Computed values

Formula & Theory & Remark & Result \\
\hline
interface of AlGaN (25% Al) with InGaN (37.5% In), (0001) orientation, at the in-plane lattice constant of ZnO & HSE06 + SOC & this method failed a lab check: barrier for holes & valence-band offset (Al$_{0.25}$Ga$_{0.75}$N minus In$_{0.375}$Ga$_{0.625}$N) -0.426 eV \\
interface of CaSnO$_{3}$ with PbTiO$_{3}$, (001) orientation, at the in-plane lattice constant of Y$_{0.5}$Bi$_{0.5}$ScO$_{3}$ & a dielectric-dependent hybrid + SOC & - & valence-band offset (CaSnO$_{3}$ minus PbTiO$_{3}$) -1.88 eV; calculated energy gap of CaSnO$_{3}$ 4.85 eV; calculated energy gap of PbTiO$_{3}$ 2.38 eV \\